Calculated properties

SrAsO3 (space group P1) was studied in r2SCAN, where its averaged Sr self-IFC equals 111 N/m, its averaged As self-IFC equals 607 N/m and its averaged O self-IFC equals 235 N/m.
AuCsSe3 (space group No. 15) was studied in r2SCAN+rVV10, where its averaged Cs self-IFC equals 25 N/m, its averaged Au self-IFC equals 119 N/m and its averaged Se self-IFC equals 110 N/m.
Sr4CaO5 (space group I4/m) was studied in r2SCAN, where its averaged Sr self-IFC equals 131 N/m, its averaged Ca self-IFC equals 111 N/m and its averaged O self-IFC equals 95 N/m.
C6H6Br3N (space group No. 11) was studied in r2SCAN+rVV10, where its averaged C self-IFC equals 738 N/m, its averaged H self-IFC equals 233 N/m, its averaged N self-IFC equals 936 N/m and its averaged Br self-IFC equals 101 N/m.
Cd2GeP4 (space group Pnma) was studied in r2SCAN, where its averaged Cd self-IFC equals 80 N/m, its averaged Ge self-IFC equals 209 N/m and its averaged P self-IFC equals 174 N/m.
Within r2SCAN, hexagonal F6K2Si is found to have an averaged K self-IFC of 40 N/m, an averaged Si self-IFC of 643 N/m and an averaged F self-IFC of 175 N/m.
Within r2SCAN, BaBi2F8 (space group No. 12) is found to have an averaged Ba self-IFC of 80 N/m, an averaged Bi self-IFC of 202 N/m and an averaged F self-IFC of 70 N/m.
InS2Ta (space group No. 187) was studied in r2SCAN, where its averaged In self-IFC equals 30 N/m, its averaged Ta self-IFC equals 306 N/m and its averaged S self-IFC equals 190 N/m.
Heusler Co2ScSn was studied in r2SCAN, where its averaged Sc self-IFC equals 163 N/m, its averaged Co self-IFC equals 117 N/m and its averaged Sn self-IFC equals 171 N/m.
Within r2SCAN+U, GaMoO3 (space group No. 15) is found to have an averaged Ga self-IFC of 371 N/m, an averaged Mo self-IFC of 342 N/m and an averaged O self-IFC of 244 N/m.
Within r2SCAN+rVV10, Y2MgTe4 (space group C2/m) is found to have an averaged Y self-IFC of 106 N/m, an averaged Mg self-IFC of 49 N/m and an averaged Te self-IFC of 84 N/m.
Within r2SCAN, Pr3Si2O7Cl3 (space group P21) is found to have an averaged Pr self-IFC of 174 N/m, an averaged Si self-IFC of 742 N/m, an averaged O self-IFC of 295 N/m and an averaged Cl self-IFC of 69 N/m.